At the r²SCAN+SOC level, Na2PdCl6 (R-3) shows a valence-band spin splitting of 0.00 meV, a spin-splitting coefficient α$_{VB}$ of 0.00 eV Å, a magnitude of the conduction-band spin splitting of 0.00 meV and a spin-splitting parameter α of the conduction band of 0.00 eV Å.
At the r²SCAN+SOC level, Rb3AuS2 (R-3c) shows a valence-band spin splitting of 0.00 meV, a spin-splitting coefficient α$_{VB}$ of 0.00 eV Å, a magnitude of the conduction-band spin splitting of 0.00 meV and a spin-splitting parameter α of the conduction band of 0.00 eV Å.
According to r²SCAN+SOC, C$_{15}$H$_{17}$NO$_2$ (P$\bar{1}$, triclinic) has a valence-band spin splitting of 0.00 meV, a spin-splitting coefficient α$_{VB}$ of 0.00 eV Å, a magnitude of the conduction-band spin splitting of 0.00 meV and a spin-splitting parameter α of the conduction band of 0.00 eV Å.
According to r²SCAN+SOC, HPo$_2$Ta (R3m, rhombohedral) has a valence-band spin splitting of 2 meV and a magnitude of the conduction-band spin splitting of 160 meV.
According to r²SCAN+SOC, As$_2$CsK$_3$Na$_2$ (P3m1, trigonal) has a valence-band spin splitting of 0.00 meV, a magnitude of the conduction-band spin splitting of 0.00 meV and a spin-splitting parameter α of the conduction band of 0.06 eV Å.
At the r²SCAN+SOC level, Se$_4$SnTl$_4$ (P2$_1$/c, monoclinic) shows a valence-band spin splitting of 0.00 meV, a spin-splitting coefficient α$_{VB}$ of 0.00 eV Å, a magnitude of the conduction-band spin splitting of 0.00 meV and a spin-splitting parameter α of the conduction band of 0.00 eV Å.
According to r²SCAN+SOC, Ba$_3$S$_5$Zr (I4/mcm, tetragonal) has a valence-band spin splitting of 0.00 meV, a spin-splitting coefficient α$_{VB}$ of 0.00 eV Å, a magnitude of the conduction-band spin splitting of 0.00 meV and a spin-splitting parameter α of the conduction band of 0.00 eV Å.
According to r²SCAN+SOC, B$_5$H$_2$LiO$_9$ (P2$_1$/c, monoclinic) has a valence-band spin splitting of 0.00 meV, a spin-splitting coefficient α$_{VB}$ of 0.00 eV Å, a magnitude of the conduction-band spin splitting of 0.00 meV and a spin-splitting parameter α of the conduction band of 0.00 eV Å.
According to r²SCAN+SOC, H$_6$OsTh (R$\bar{3}$m, rhombohedral) has a valence-band spin splitting of 0.00 meV, a spin-splitting coefficient α$_{VB}$ of 0.00 eV Å, a magnitude of the conduction-band spin splitting of 0.00 meV and a spin-splitting parameter α of the conduction band of 0.00 eV Å.
At the r²SCAN+SOC level, KNa$_3$O$_6$Se$_2$ (P$\bar{3}$, trigonal) shows a valence-band spin splitting of 0.00 meV, a spin-splitting coefficient α$_{VB}$ of 0.00 eV Å, a magnitude of the conduction-band spin splitting of 0.00 meV and a spin-splitting parameter α of the conduction band of 0.00 eV Å.
According to r²SCAN+SOC, C$_{15}$H$_8$FNO$_2$ (P$\bar{1}$, triclinic) has a valence-band spin splitting of 0.00 meV, a spin-splitting coefficient α$_{VB}$ of 0.00 eV Å, a magnitude of the conduction-band spin splitting of 0.00 meV and a spin-splitting parameter α of the conduction band of 0.00 eV Å.
At the r²SCAN+SOC level, CeKNaSe$_3$ (P2$_1$/m, monoclinic) shows a valence-band spin splitting of 0.00 meV, a spin-splitting coefficient α$_{VB}$ of 0.00 eV Å, a magnitude of the conduction-band spin splitting of 0.00 meV and a spin-splitting parameter α of the conduction band of 0.00 eV Å.
At the r²SCAN+SOC level, RbTa(PO4)2 (C2/m) shows a valence-band spin splitting of 0.00 meV, a spin-splitting coefficient α$_{VB}$ of 0.00 eV Å, a magnitude of the conduction-band spin splitting of 0.00 meV and a spin-splitting parameter α of the conduction band of 0.00 eV Å.
According to r²SCAN+SOC, AgCl$_5$Cs$_2$Pd (P4/mmm, tetragonal) has a valence-band spin splitting of 0.00 meV, a spin-splitting coefficient α$_{VB}$ of 0.00 eV Å, a magnitude of the conduction-band spin splitting of 0.00 meV and a spin-splitting parameter α of the conduction band of 0.00 eV Å.
According to r²SCAN+SOC, AgCl$_6$Na$_2$Tl$_3$ (C2/m, monoclinic) has a valence-band spin splitting of 0.00 meV, a spin-splitting coefficient α$_{VB}$ of 0.00 eV Å, a magnitude of the conduction-band spin splitting of 0.00 meV and a spin-splitting parameter α of the conduction band of 0.00 eV Å.
According to r²SCAN+SOC, Cl$_2$I$_4$K$_2$Ti (C2/m, monoclinic) has a valence-band spin splitting of 0.00 meV, a spin-splitting coefficient α$_{VB}$ of 0.00 eV Å, a magnitude of the conduction-band spin splitting of 0.00 meV and a spin-splitting parameter α of the conduction band of 0.00 eV Å.